{"formula": "Ti3Co2Si3", "sg": "#63", "case": "-1.2% uniaxial strain along [010]", "xc": "r²SCAN", "average volume per atom [Å^3/atom]": 13.4}
{"formula": "CaAg6Ge2", "sg": "#123", "case": "+1% biaxial strain in the (001) plane", "xc": "PET-OMat-S (machine-learned potential)", "E(ε) − E(0) [meV atom⁻¹]": 0.524, "mean biaxial stress (tension positive) [GPa]": 0.407}
{"formula": "ordered GeS0.25Se1.5Te0.25", "sg": "#156", "case": "on the lattice of Pt4SSe6Te", "xc": "r²SCAN+D3(BJ)", "D(E) averaged from about 0.4 eV below to about 0.4 eV above EF [states/eV per atom]": 0.381, "elastic constant C11 [GPa]": 94.15, "elastic constant C12 [GPa]": 49.28, "elastic constant C13 [GPa]": 68.27, "elastic constant C33 [GPa]": 42.65, "elastic constant C44 [GPa]": 7.22}
{"formula": "SnReS4", "sg": "#12", "case": "on the lattice of SnReSe4", "xc": "HSE06", "largest local spin magnetic moment μ_spin [μ_B]": 2.091}